Simulation summary

| Crystal | Symmetry | Theory | Result |
|---|---|---|---|
| ZnWSe4 | Pnc2 | DFT (PBEsol) | D_calc 7.479 g/cc; nearest-neighbor distance averaged over all atoms 2.487 Å |
| Cr2SnC | R3m | r2SCAN meta-GGA | D_calc 7.169 g/cc; nearest-neighbor distance averaged over all atoms 2.260 Å; lattice parameter a 3.090 Å; cell parameter along the c axis 19.72 Å; avg. NN distance at the Sn site (12 neighbors) 2.977 Å |